compound, symmetry, case, method, result
Zr3TiS8, R-3m, at 4 GPa, HSE06+D3, a-axis length 7.089 Å; lattice constant c 16.91 Å; theoretical density 3.914 g cm⁻³; ⟨dNN⟩ 2.460 Å; shortest Zr nearest-neighbour distance 2.515 Å; maximum first-shell Zr–neighbour separation r_max 2.529 Å
In2Al2PSb3, "P-4m2, tetragonal", -, DFT (r2SCAN), a-axis length 4.384 Å; lattice constant c 12.43 Å; theoretical density 4.727 g cm⁻³; ⟨dNN⟩ 2.646 Å
Sc5HfCu4, P4/mmm, -, DFT (r2SCAN), a-axis length 3.212 Å; lattice constant c 17.63 Å; theoretical density 6.000 g cm⁻³; ⟨dNN⟩ 2.837 Å
HfZrCo4, "F-43m, cubic", -, DFT (r2SCAN), a-axis length 6.820 Å; theoretical density 10.59 g cm⁻³; ⟨dNN⟩ 2.544 Å
WTa2S4Se2, P-6m2, -, r2SCAN+D3(BJ), a-axis length 3.314 Å; lattice constant c 19.21 Å; theoretical density 7.559 g cm⁻³; ⟨dNN⟩ 2.487 Å; shortest Ta nearest-neighbour distance 2.462 Å; maximum first-shell Ta–neighbour separation r_max 2.467 Å
Hf2Ni2Au, "P4/mbm, tetragonal", -, DFT (r2SCAN), a-axis length 6.963 Å; lattice constant c 3.266 Å; theoretical density 14.08 g cm⁻³; ⟨dNN⟩ 2.566 Å; shortest Au nearest-neighbour distance 2.754 Å; maximum first-shell Au–neighbour separation r_max 3.266 Å
W3Se2Te4, "P3m1, trigonal", -1.6% uniaxial strain along [1-100], r2SCAN+rVV10, a-axis length 3.418 Å; lattice constant c 21.59 Å; theoretical density 9.186 g cm⁻³; ⟨dNN⟩ 2.652 Å; shortest Se nearest-neighbour distance 2.553 Å; maximum first-shell Se–neighbour separation r_max 2.568 Å
GaCoF6, "R-3, rhombohedral", -, DFT (r2SCAN), a-axis length 4.922 Å; theoretical density 4.357 g cm⁻³; shortest Co nearest-neighbour distance 1.909 Å; maximum first-shell Co–neighbour separation r_max 1.909 Å
Pb3Zn2S2Te3, Cm, -, DFT-PBEsol, a-axis length 16.67 Å; unit-cell parameter b 4.087 Å; lattice constant c 10.73 Å; theoretical density 6.736 g cm⁻³; ⟨dNN⟩ 2.628 Å; lattice angle β of the conventional cell 126.0 deg
Ni4Cu3, "I4/mmm, tetragonal", -1.5% biaxial strain in the (001) plane, DFT (r2SCAN), a-axis length 2.445 Å; lattice constant c 25.21 Å; theoretical density 9.375 g cm⁻³; ⟨dNN⟩ 2.434 Å; shortest Cu nearest-neighbour distance 2.445 Å; maximum first-shell Cu–neighbour separation r_max 2.546 Å
NaAgS, Cmme, -, DFT-PBEsol, a-axis length 6.542 Å; unit-cell parameter b 7.480 Å; lattice constant c 5.784 Å; theoretical density 3.824 g cm⁻³; ⟨dNN⟩ 2.480 Å
Mo4SeTe7, Pm, -, r2SCAN+rVV10, a-axis length 6.087 Å; unit-cell parameter b 3.515 Å; lattice constant c 14.12 Å; theoretical density 7.455 g cm⁻³; ⟨dNN⟩ 2.677 Å; lattice angle β of the conventional cell 90.05 deg